DFT results

Compound  Case  Functional  Remark  Result
Si0.5Ge0.5(100)-(2×1), with one H on each dimer atom  etch step (*GeH)(*Si)2Si(OH) + H2O(g) → (*GeH)(*Si)Si(OH)2 + *SiH (H2O breaking the Si-Si back bond), at the Si that starts bonded to O at 1.66, Si at 2.35, Si at 2.36 and Ge at 2.47 Å, whose 2.36 Å bond breaks, 1.22 nm² cell  r2SCAN+rVV10  one random arrangement of the alloy  Si-O distance at the transition state (a bond that the reaction forms) 1.83 Å; Si-H distance at the transition state (a bond that the reaction forms) 2.04 Å; oxygen–hydrogen separation in the transition state for the bond that breaks 1.05 Å; scissile Si–Si bond length in the transition-state geometry 3.12 Å; lower bound on the magnitude of the TS imaginary frequency 242 1/cm
β-Si₃N₄(0001) with surface group densities of 6.0 nm⁻² for NH₂ and 6.0 nm⁻² for NH  etch step (*N)2(*NH)Si(OCH3) + H2O(g) → (*N)2(*NH)Si(OH) + CH3OH(g) (H2O replacing OCH3), 1.50 nm² cell  r2SCAN+rVV10  -  Si-O distance at the transition state (a bond that the reaction forms) 1.96 Å; O-H distance at the transition state (a bond that the reaction forms) 1.17 Å; oxygen–hydrogen separation in the transition state for the bond that breaks 1.19 Å; silicon–oxygen separation in the transition state for the bond that breaks 2.15 Å; lower bound on the magnitude of the TS imaginary frequency 443 1/cm